NiSbTe(001) [P2₁3, No. 198], 9.4 Å thin film; N12 (remark: doubtful: it includes the strain energy of another functional's geometry); surface energy: 0.45 J/m2
SrO(101̄1) [P6₃/mmc, No. 194], 6.0 Å thin film; r2SCAN+SOC (remark: doubtful: it includes the strain energy of another functional's geometry); surface energy: 1.05 J/m2
V₅Pd₇(110) [C2/m, No. 12], 10.3 Å thin film; PET-MAD-S 1.6 (machine-learned potential); surface energy: 2.29 J/m2
RbK₂PtO₄(100) [I4̄m2, No. 119], 6.3 Å thin film; r²SCAN; surface energy: 0.51 J/m2
VAlO3 [P21/m], (100) surface, 14.7 Å film; PBEsol+U (remark: not the ground state; doubtful: it includes the strain energy of another functional's geometry); surface energy: 1.81 J/m2
Sc₂IrAl(110) [P4/mmm, No. 123], 9.3 Å thin film; PBEsol; surface energy: 1.56 J/m2
W₅Mo₄(100) [C2/m, No. 12], 14.1 Å thin film; EAM (force field); surface energy: 2.91 J/m2
Ti₄WRu₃(110) [P4/mmm, No. 123], 6.5 Å thin film; PET-MAD-S 1.6 (machine-learned potential); surface energy: 2.89 J/m2
CsRb₄F₅(010) [C2/m, No. 12], 4.0 Å thin film; HSE06; surface energy: 0.25 J/m2
BaRh2Ge2 [I4/mmm], (101) surface, 11.8 Å film; BEEF-vdW (remark: doubtful: it includes the strain energy of another functional's geometry); surface energy: 1.14 J/m2
YZrN₂(110) [P4/mmm, No. 123], 7.0 Å thin film; HSE06 (remark: doubtful: it includes the strain energy of another functional's geometry); surface energy: 1.23 J/m2
HfWO4 [Cmmm], (100) surface, 6.8 Å film; SevenNet-0 (machine-learned potential); surface energy: 0.98 J/m2
Co3Pt3Ni2 [Immm], (100) surface, 5.4 Å film; EAM (force field); surface energy: 2.42 J/m2
kotulskite (PdTe) [P63/mmc], (11-20) surface, 6.2 Å film; HSE12s (remark: doubtful: it includes the strain energy of another functional's geometry); surface energy: 0.45 J/m2
Ba₂AuN₂(010) [C2/c, No. 15], 6.4 Å thin film; PET-OMat-S (machine-learned potential); surface energy: 0.43 J/m2
BaMgAgGe₂(100) [I4̄m2, No. 119], 9.0 Å thin film; PET-OMAD-S (machine-learned potential); surface energy: 0.83 J/m2
Mn2Rh3Ge [Cmmm], (010) surface, 19.2 Å film; PET-OMat-S (machine-learned potential); surface energy: 1.37 J/m2
Ta6V7 [R-3m], (10-11) surface, 8.5 Å film; PET-OMat-S (machine-learned potential); surface energy: 2.55 J/m2
Ca₂CdO₃(001) [Immm, No. 71], 15.0 Å thin film; SevenNet-l3i5+D3(BJ) (machine-learned potential); surface energy: 1.73 J/m2
Fe4CoPdNi2 [I4mm], (100) surface, 5.4 Å film; r²SCAN; surface energy: 2.30 J/m2
CuIrS2 [C2/m], (100) surface, 11.7 Å film; LDA (remark: doubtful: it includes the strain energy of another functional's geometry); surface energy: 1.08 J/m2
Sc₆Sb₃AsSe₂(010) [C2/m, No. 12], 11.8 Å thin film; PBEsol; surface energy: 1.02 J/m2
TaAgS₂(101̄0) [P6₃/mmc, No. 194], 14.2 Å thin film; PBEsol; surface energy: 1.12 J/m2
Ir₅RhAl₆(010) [Cmmm, No. 65], 12.7 Å thin film; r²SCAN; surface energy: 1.96 J/m2